Sc2Pd3Si (P63/mmc)
functional: r²SCAN
mean Bader atomic volume of scandium: 11.4 Å^3
mean Bader atomic volume of palladium: 20.0 Å^3
mean Bader atomic volume of silicon: 15.7 Å^3

V5Ru6Ge (P2/m)
functional: r²SCAN
mean Bader atomic volume of vanadium: 9.3 Å^3
mean Bader atomic volume of ruthenium: 17.0 Å^3
mean Bader atomic volume of germanium: 12.5 Å^3

tetragonal SrCa2GeO (P4/mmm)
functional: r²SCAN
mean Bader atomic volume of strontium: 18.8 Å^3
mean Bader atomic volume of calcium: 14.8 Å^3
mean Bader atomic volume of germanium: 48.5 Å^3
mean Bader atomic volume of oxygen: 15.5 Å^3

Y2P4O13 (C2221)
functional: r²SCAN
mean Bader atomic volume of yttrium: 12.4 Å^3
mean Bader atomic volume of phosphorus: 2.8 Å^3
mean Bader atomic volume of oxygen: 17.0 Å^3

monoclinic La8NiRuRh2 (P2/m)
functional: r²SCAN
mean Bader atomic volume of lanthanum: 31.7 Å^3
mean Bader atomic volume of nickel: 30.6 Å^3
mean Bader atomic volume of ruthenium: 35.9 Å^3
mean Bader atomic volume of rhodium: 35.4 Å^3

Ta2RuRh (C2/m)
functional: r²SCAN
mean Bader atomic volume of tantalum: 13.9 Å^3
mean Bader atomic volume of ruthenium: 18.1 Å^3
mean Bader atomic volume of rhodium: 17.4 Å^3

rhombohedral KCeTe2 (R-3m)
functional: r2SCAN+rVV10
mean Bader atomic volume of potassium: 22.5 Å^3
mean Bader atomic volume of cerium: 23.1 Å^3
mean Bader atomic volume of tellurium: 52.6 Å^3

Cs2SnTe4 (Pnma)
functional: r2SCAN+rVV10
mean Bader atomic volume of cesium: 39.8 Å^3
mean Bader atomic volume of tin: 25.3 Å^3
mean Bader atomic volume of tellurium: 46.4 Å^3

tetragonal LaAg2SnGe (I4mm)
functional: r²SCAN
mean Bader atomic volume of lanthanum: 24.0 Å^3
mean Bader atomic volume of silver: 21.0 Å^3
mean Bader atomic volume of tin: 26.0 Å^3
mean Bader atomic volume of germanium: 21.8 Å^3

monoclinic CuF2·2H2O (C2/m)
functional: r2SCAN+U+rVV10
mean Bader atomic volume of copper: 9.1 Å^3
mean Bader atomic volume of oxygen: 15.2 Å^3
mean Bader atomic volume of hydrogen: 1.4 Å^3
mean Bader atomic volume of fluorine: 13.5 Å^3

orthorhombic LaRh5As2 (Immm)
functional: r²SCAN
mean Bader atomic volume of lanthanum: 20.2 Å^3
mean Bader atomic volume of rhodium: 16.8 Å^3
mean Bader atomic volume of arsenic: 14.7 Å^3

monoclinic Na2BiCl6 (C2/m)
functional: r2SCAN+rVV10
mean Bader atomic volume of sodium: 9.2 Å^3
mean Bader atomic volume of bismuth: 18.1 Å^3
mean Bader atomic volume of chlorine: 33.6 Å^3

hexagonal YNiIn (P-62m)
functional: r²SCAN
mean Bader atomic volume of yttrium: 15.9 Å^3
mean Bader atomic volume of nickel: 20.3 Å^3
mean Bader atomic volume of indium: 23.8 Å^3

monoclinic CuCoS4 (P2/m)
functional: r²SCAN
mean Bader atomic volume of copper: 10.7 Å^3
mean Bader atomic volume of cobalt: 10.0 Å^3
mean Bader atomic volume of sulfur: 18.0 Å^3

orthorhombic Mn5Rh6Sb (Immm)
functional: r²SCAN
mean Bader atomic volume of manganese: 10.6 Å^3
mean Bader atomic volume of rhodium: 17.4 Å^3
mean Bader atomic volume of antimony: 15.8 Å^3

monoclinic C7H3N2O6Rb (C2/c)
functional: r2SCAN+rVV10
mean Bader atomic volume of rubidium: 26.3 Å^3
mean Bader atomic volume of carbon: 8.8 Å^3
mean Bader atomic volume of oxygen: 17.1 Å^3
mean Bader atomic volume of nitrogen: 6.7 Å^3
mean Bader atomic volume of hydrogen: 5.9 Å^3

tetragonal Ca2Zn4AlSi3 (P-4m2)
functional: r²SCAN
mean Bader atomic volume of calcium: 13.8 Å^3
mean Bader atomic volume of zinc: 17.6 Å^3
mean Bader atomic volume of aluminum: 13.3 Å^3
mean Bader atomic volume of silicon: 22.9 Å^3

cubic Mg4Pt7Si6 (Im-3m)
functional: r²SCAN
mean Bader atomic volume of magnesium: 5.5 Å^3
mean Bader atomic volume of platinum: 22.3 Å^3
mean Bader atomic volume of silicon: 13.7 Å^3

monoclinic SrCaCoN2 (C2/m)
functional: r²SCAN
mean Bader atomic volume of strontium: 19.2 Å^3
mean Bader atomic volume of calcium: 14.0 Å^3
mean Bader atomic volume of cobalt: 17.5 Å^3
mean Bader atomic volume of nitrogen: 17.4 Å^3

rhombohedral Zr6CI12 (R-3)
functional: r2SCAN+rVV10
mean Bader atomic volume of zirconium: 15.5 Å^3
mean Bader atomic volume of carbon: 15.7 Å^3
mean Bader atomic volume of iodine: 42.4 Å^3

tetragonal Mg5Pt4Zn4 (I4/m)
functional: r²SCAN
mean Bader atomic volume of magnesium: 6.3 Å^3
mean Bader atomic volume of platinum: 32.8 Å^3
mean Bader atomic volume of zinc: 13.9 Å^3

monoclinic In2ZrBr4Cl2 (C2/m)
functional: r2SCAN+rVV10
mean Bader atomic volume of indium: 30.3 Å^3
mean Bader atomic volume of zirconium: 12.2 Å^3
mean Bader atomic volume of bromine: 34.4 Å^3
mean Bader atomic volume of chlorine: 29.9 Å^3

trigonal RbSrGaF6 (P312)
functional: r²SCAN
mean Bader atomic volume of rubidium: 28.0 Å^3
mean Bader atomic volume of strontium: 17.9 Å^3
mean Bader atomic volume of gallium: 6.5 Å^3
mean Bader atomic volume of fluorine: 17.5 Å^3

La3Cu2Si4 (C2/m)
functional: r²SCAN
mean Bader atomic volume of lanthanum: 22.5 Å^3
mean Bader atomic volume of copper: 17.7 Å^3
mean Bader atomic volume of silicon: 22.6 Å^3